First-principles data

Formula, Space group, Case, Functional, Remark, Result
HfTi₂Ru₄Al, #47, -, DFT-LDA, doubtful: it includes the strain energy of another functional's geometry, formation energy per atom -0.72 eV/atom
In4Al3P2As5, Cm, "neutral Al vacancy (next to 1 As and 3 P), 56-atom cell", r2SCAN meta-GGA, -, theoretical highest occupied to lowest unoccupied eigenvalue gap 0.000 eV
LiSrBi(100) surface, #129, 4.8 Å thick, HSE06 hybrid DFT, -, E_vac − E_VBM 3.17 eV
W2S3Te, C2/m, "sheet, 4 layers", HSE06+D3(BJ), -, theoretical minimum direct band gap 1.874 eV; direction-averaged hole mass mh (harmonic mean) 0.634 m₀
Rh2NiGe, Fm-3m, -, MACE-MPA-0 (machine-learned potential), -, formation energy per atom -0.32 eV/atom
NdPtIn, P-62m, "(10-10) surface, 6.5 Å film", DFT (PBEsol), -, work function φ 2.86 eV
Zr₅Rh₂Pt, #69, "neutral Bᵢ, 32-atom simulation cell", r²SCAN+SOC, -, average DOS within approximately ±0.4 eV of the Fermi level 0.997 states/eV per atom
MgIrPtZn, #216, "Pd_Pt, 1 in every 8 substituted", MACE-MPA-0 (machine-learned potential), -, ΔE_sub 0.11 eV
YRuRh₂C, #123, "neutral Ru_Rh, relative to the pure elements, supercell of 30 atoms", HSE06 hybrid DFT, doubtful: it includes the strain energy of another functional's geometry, formation energy E_f 0.40 eV
La2PdCu3Sn4, C222, "Bi substituting for Sn (site 2 of 3), 1 in 12", HSE06 hybrid DFT, doubtful: it includes the strain energy of another functional's geometry, ΔE_sub 0.23 eV
Hf2TiNbN4, I-4m2, "(100) surface, 6.6 Å film", r2SCAN meta-GGA, -, average nearest-neighbor distance 2.127 Å; slab thickness between the outermost nuclei 4.669 Å; minimum interatomic distance 2.012 Å
ordered Sc₃In₀.₂₅Al₀.₇₅, #123, "Cd_Al (site 2 of 2), 1 in every 6 substituted", DFT (PBEsol), -, average DOS within approximately ±0.4 eV of the Fermi level 1.327 states/eV per atom
NbRuCu, I4mm, "(110) surface, 11.4 Å film", r²SCAN+D3(BJ)-ATM, -, work function φ 4.62 eV
Mg₄Zn₄S₅Te₃, #156, -, DFT-LDA, -, theoretical highest occupied to lowest unoccupied eigenvalue gap 0.029 eV
Hf₆NiGa₂, #189, "Zr_Hf (14-fold site), 8.33% Zr doping", r2SCAN meta-GGA, -, unit-cell edge length a 7.706 Å; c lattice constant 3.349 Å; average bond length at the dopant site (2 nearest neighbors) 2.583 Å; volume change per atom 0.406 %
wolframite-type NiMoO₄, -, "Ca_Mo, 1 in every 4 substituted", r²SCAN+rVV10, not the ground state, M_tot per cell 4 μB; max. atomic spin moment ms 0.983 μB